[r2SCAN-D4/SMD//B3LYP-D4 with 12 explicit outer waters] the aqueous equilibrium [Sr(C2H5O7P2)(H2O)7]⁻ ⇌ [Sr(C2H4O7P2)(H2O)5]²⁻ + 2 H2O + H⁺, ligand, in any protonation state: 1-hydroxyethane-1,1-diphosphonate (remark: the same calculation in ωB97M-V/SMD missed its lab check; the method's mean absolute error on like measurements is 2.6 log units): pK_a at 25 °C = 1.7
[r2SCAN-D4/SMD//B3LYP-D4 with 12 explicit outer waters] aqueous equilibrium [Bi(C2H8NO)(OH)(H2O)5]³⁺ ⇌ [Bi(C2H7NO)(OH)(H2O)3]²⁺ + 2 H2O + H⁺, ligand, in any protonation state: ethanolamine (remark: the same calculation in ωB97M-V/SMD missed its lab check; the method's mean absolute error on like measurements is 2.6 log units): pK_a at 25 °C = 0.6
[PBE0-D3(BJ)/SMD//B3LYP-D4 with no outer waters and a literature proton hydration energy] acid dissociation [Au(C2O4)(H2O)]⁻ ⇌ [Au(C2O4)(OH)]²⁻ + H⁺ in aqueous solution, ligand, in any protonation state: oxalate (remark: the same calculation in ωB97M-V/SMD missed its lab check; the method's mean absolute error on like measurements is 4.1 log units): pK_a at 25 °C = 6.2
[PBE0-D3(BJ)/SMD//B3LYP-D4 with no outer waters and a literature proton hydration energy] conversion of aqueous [CeF2(H2O)7]²⁺ to [CeF2(OH)(H2O)5]⁺ and H⁺ accompanied by loss of one H2O (remark: the same calculation in ωB97M-V/SMD missed its lab check; the method's mean absolute error on like measurements is 4.1 log units): pK_a at 25 °C = -1.8
[ωB97M-V/SMD//B3LYP-D4 with no outer waters and a literature proton hydration energy] acid dissociation [MoO2(C2HO4)2(H2O)] ⇌ [MoO2(C2H2O4)(C2O4)(OH)]⁻ + H⁺ in water, ligand, in any protonation state: oxalate (remark: this method missed its lab check; the method's mean absolute error on like measurements is 4.1 log units): pK_a at 25 °C = -8.0, standard free energy of reaction (ΔG°_r, 25 °C) = -45.8 kJ/mol
[PBE0-D3(BJ)/SMD//B3LYP-D4 with no outer waters and a literature proton hydration energy] conversion of aqueous [Ce(C4H4O6)(H2O)6]²⁺ to [Ce(C4H4O6)(OH)(H2O)4]⁺ and H⁺ accompanied by loss of one H2O, ligand, in any protonation state: L-tartrate (remark: the same calculation in ωB97M-V/SMD missed its lab check; the method's mean absolute error on like measurements is 4.1 log units): pK_a at 25 °C = -0.7
[ωB97M-V/C-PCM//B3LYP-D4 with no outer waters and a literature proton hydration energy] acid dissociation [Sn(C2O4)(OH)2(H2O)2] ⇌ [Sn(C2O4)(OH)3(H2O)]⁻ + H⁺ in water, ligand, in any protonation state: oxalate (remark: the same calculation in ωB97M-V/SMD missed its lab check): pK_a at 25 °C = -3.8
[ωB97M-V/SMD//B3LYP-D4 with 12 explicit outer waters] protolytic equilibrium [Cd(SO4)(H2O)5] ⇌ H⁺ + [Cd(SO4)(OH)(H2O)3]⁻ + H2O in aqueous medium, ligand, in any protonation state: sulfate (remark: this method missed its lab check; the method's mean absolute error on like measurements is 1.6 log units): pK_a at 25 °C = 12.3, standard free energy of reaction (ΔG°_r, 25 °C) = 70.1 kJ/mol
[ωB97M-V/SMD//B3LYP-D4 with 12 explicit outer waters] the aqueous equilibrium [Co(C2H3O2)(H2O)5]²⁺ ⇌ [Co(C2H3O2)(OH)(H2O)4]⁺ + H⁺, ligand, in any protonation state: acetate (remark: this method missed its lab check; the method's mean absolute error on like measurements is 1.6 log units): pK_a at 25 °C = 2.0, standard free energy of reaction (ΔG°_r, 25 °C) = 11.6 kJ/mol
[PBE0-D3(BJ)/SMD//B3LYP-D4 with no outer waters and a literature proton hydration energy] aqueous deprotonation reaction [Mg(C3H3O4)(H2O)4]⁺ → [Mg(C3H2O4)(H2O)4] + H⁺, ligand, in any protonation state: malonate (remark: the same calculation in ωB97M-V/SMD missed its lab check; the method's mean absolute error on like measurements is 4.1 log units): pK_a at 25 °C = 3.1
[PBE0-D3(BJ)/SMD//B3LYP-D4 with no outer waters and a literature proton hydration energy] H⁺ release from [Hg(NH2OH)(H2O)5]²⁺ yielding [Hg(NH2OH)(OH)(H2O)2]⁺ + 2 H2O in water, ligand, in any protonation state: hydroxylamine (remark: the same calculation in ωB97M-V/SMD missed its lab check; the method's mean absolute error on like measurements is 4.1 log units): pK_a at 25 °C = -2.1
[ωB97M-V/SMD//B3LYP-D4 with no outer waters and a literature proton hydration energy] protolytic equilibrium [Ti(C3H3O4)2(OH)2(H2O)] ⇌ H⁺ + [Ti(C3H2O4)2(OH)(H2O)]⁻ + H2O in aqueous medium, ligand, in any protonation state: malonate (remark: this method missed its lab check; the method's mean absolute error on like measurements is 4.1 log units): pK_a at 25 °C = -5.7, standard free energy of reaction (ΔG°_r, 25 °C) = -32.5 kJ/mol
[PBE0-D3(BJ)/SMD//B3LYP-D4 with no outer waters and a literature proton hydration energy] [La(HSO4)(H2O)7]²⁺(aq) + H2O(aq) ⇌ [La(SO4)(H2O)8]⁺(aq) + H⁺(aq), ligand, in any protonation state: sulfate (remark: the same calculation in ωB97M-V/SMD missed its lab check; the method's mean absolute error on like measurements is 4.1 log units): pK_a at 25 °C = 1.2
[ωB97M-V/SMD//B3LYP-D4 with 12 explicit outer waters] protolytic equilibrium [Ca(C6H4O2)(H2O)6] ⇌ H⁺ + [Ca(C6H4O2)(OH)(H2O)4]⁻ + H2O in aqueous medium, ligand, in any protonation state: catecholate (remark: this method missed its lab check; the method's mean absolute error on like measurements is 1.6 log units): pK_a at 25 °C = 12.6, standard free energy of reaction (ΔG°_r, 25 °C) = 71.7 kJ/mol
[PBE0-D3(BJ)/SMD//B3LYP-D4 with no outer waters and a literature proton hydration energy] [Sr(C2H7O7P2)(H2O)7]⁺(aq) ⇌ [Sr(C2H6O7P2)(H2O)5](aq) + 2 H2O + H⁺(aq), ligand, in any protonation state: 1-hydroxyethane-1,1-diphosphonate (remark: the same calculation in ωB97M-V/SMD missed its lab check; the method's mean absolute error on like measurements is 4.1 log units): pK_a at 25 °C = -3.0
[LC-ωPBE-D3(BJ)/SMD//B3LYP-D4 with no outer waters and a literature proton hydration energy] the aqueous equilibrium [Ag(C2H7NO)(H2O)]⁺ ⇌ [Ag(C2H7NO)(OH)] + H⁺, ligand, in any protonation state: ethanolamine (remark: the same calculation in ωB97M-V/SMD missed its lab check; the method's mean absolute error on like measurements is 4.1 log units): pK_a at 25 °C = 12.6
[ωB97M-V/SMD//B3LYP-D4 with no outer waters and a literature proton hydration energy] the aqueous equilibrium [Au(C2HO4)(H2O)3]²⁺ ⇌ [Au(C2O4)(H2O)2]⁺ + H2O + H⁺, ligand, in any protonation state: oxalate (remark: this method missed its lab check; the method's mean absolute error on like measurements is 4.1 log units): pK_a at 25 °C = -21.1, standard free energy of reaction (ΔG°_r, 25 °C) = -120.5 kJ/mol
[LC-ωPBE-D3(BJ)/SMD//B3LYP-D4 with no outer waters and a literature proton hydration energy] aqueous deprotonation reaction [Mg(H3SiO4)(H2O)5]⁺ → [Mg(H3SiO4)(OH)(H2O)4] + H⁺, ligand, in any protonation state: silicate (remark: the same calculation in ωB97M-V/SMD missed its lab check; the method's mean absolute error on like measurements is 4.1 log units): pK_a at 25 °C = 14.1
[DLPNO-CCSD(T)/CBS//B3LYP-D4 plus ωB97M-V/SMD solvation with no outer waters and a literature proton hydration energy] acid dissociation [Pt(SO4)(H2O)3] ⇌ [Pt(SO4)(OH)(H2O)2]⁻ + H⁺ in water, ligand, in any protonation state: sulfate (remark: the same calculation in ωB97M-V/SMD missed its lab check; the method's mean absolute error on like measurements is 4.4 log units): pK_a at 25 °C = 3.0
[ωB97M-V/C-PCM//B3LYP-D4 with no outer waters and a literature proton hydration energy] aqueous deprotonation reaction [Ca(C2H7O7P2)(H2O)5]⁺ → [Ca(C2H6O7P2)(H2O)5] + H⁺, ligand, in any protonation state: 1-hydroxyethane-1,1-diphosphonate (remark: the same calculation in ωB97M-V/SMD missed its lab check): pK_a at 25 °C = -0.2
[PBE0-D3(BJ)/SMD//B3LYP-D4 with no outer waters and a literature proton hydration energy] H⁺ release from [Cr(C2H8N2)(H2O)4]³⁺ to form [Cr(C2H8N2)(OH)(H2O)3]²⁺ in aqueous solution, ligand, in any protonation state: ethylenediamine (remark: the same calculation in ωB97M-V/SMD missed its lab check; the method's mean absolute error on like measurements is 4.1 log units): pK_a at 25 °C = -1.3
[PBE0-D3(BJ)/SMD//B3LYP-D4 with 12 explicit outer waters] aqueous protolytic equilibrium [Cr(C2HO4)(H2O)4]²⁺ ⇄ [Cr(C2O4)(H2O)4]⁺ + H⁺, ligand, in any protonation state: oxalate (remark: the same calculation in ωB97M-V/SMD missed its lab check; the method's mean absolute error on like measurements is 2.2 log units): pK_a at 25 °C = -6.8
[LC-ωPBE-D3(BJ)/SMD//B3LYP-D4 with no outer waters and a literature proton hydration energy] aqueous protolytic equilibrium [Hf(C3H2O4)(H2O)6]²⁺ ⇄ [Hf(C3H2O4)(OH)(H2O)5]⁺ + H⁺, ligand, in any protonation state: malonate (remark: the same calculation in ωB97M-V/SMD missed its lab check; the method's mean absolute error on like measurements is 4.1 log units): pK_a at 25 °C = 1.2
[DLPNO-CCSD(T)/CBS//B3LYP-D4 plus ωB97M-V/SMD solvation with no outer waters and a literature proton hydration energy] aqueous protolytic equilibrium [Co(C2H4NO2)(H2O)4]²⁺ ⇄ [Co(C2H4NO2)(OH)(H2O)3]⁺ + H⁺, ligand, in any protonation state: glycinate (remark: the same calculation in ωB97M-V/SMD missed its lab check; the method's mean absolute error on like measurements is 4.4 log units; a large T1 diagnostic): pK_a at 25 °C = 0.2